Computed values

According to GGA-PBEsol, ordered Mn-for-Cu substitution (1 per 16 Cu sites) in Cu (Fm-3m) (charge-neutral Cu15Mn supercell (Im-3m)) has an average lattice constant a (per host unit cell) of 3.578 Å.
According to r²SCAN, ordered Y-for-W substitution (1 per 16 W sites) in W (Im-3m) (W15Y cell in Pm-3m, no net charge) has an average lattice constant a (per host unit cell) of 3.194 Å.